First-principles data

r²SCAN+rVV10 gives MgThSe3 in Pnma an incompressibility of 67 GPa. DFT (r2SCAN) predicts that YAu2Cd in Fm-3m has an incompressibility of 98 GPa. DFT (r2SCAN) predicts that YHg in Pm-3m has an incompressibility of 73 GPa. DFT (r2SCAN) gives La3Ag4Sn4 in Immm an incompressibility of 72 GPa. DFT (r2SCAN) predicts that SrHgPb in P6_3mc has an incompressibility of 38 GPa. DFT (PBE) gives TmScPt6B2 in P4mm an incompressibility of 178 GPa. DFT (r2SCAN) gives LiZrCu2P2 in P-3m1 (treated as non-magnetic) an incompressibility of 74 GPa. DFT (r2SCAN) predicts that RbB5C in I4/mmm has an incompressibility of 152 GPa. DFT (r2SCAN) gives Tm3Lu3AuBi2 in P-62m an incompressibility of 67 GPa. DFT (PBE) gives RuSe2 in Pa-3 an incompressibility of 140 GPa. DFT (r2SCAN) predicts that FeSi-type RhSn has an incompressibility of 160 GPa. r²SCAN+rVV10 gives RbVSe2 in Fddd (treated as non-magnetic) an incompressibility of 22 GPa. r²SCAN+rVV10 predicts that LaVF7 in Pmmn has an incompressibility of 43 GPa. DFT (PBE) predicts that Nd3CoNi2Ga3 in P-62m has an incompressibility of 82 GPa. r²SCAN+rVV10 gives HfBe4C3 in P-3m1 an incompressibility of 201 GPa. r²SCAN+rVV10 gives Ba3Sn2O5(OH)4 in C2 an incompressibility of 65 GPa.